formula; system; functional; remark; result
amorphous ternary oxide containing indium and zinc in a mole ratio of 1 to 1; "O atom (bonded to 1 In and 2 Zn; 2.95 Å from the defect) at interstitial H (charge -1; as H on metal; nearest metals In at 1.8 Å, Zn at 2.6 Å, In at 3.1 Å, Zn at 3.1 Å and Zn at 3.1 Å)"; HSE06 on r²SCAN geometries; "such values missed their lab check; a learned potential made the glass; usually not the lowest form at this charge"; ¹⁷O quadrupolar coupling constant C_Q 4.15 MHz
gaseous SiCl(NMe2); name: chloro(dimethylamido)silicon; binary-encounter-Bethe (BEB) theory on G0W0 levels//ωB97X-D3(BJ); not checked against measurements; position of the maximum in the electron ionisation cross-section 68 eV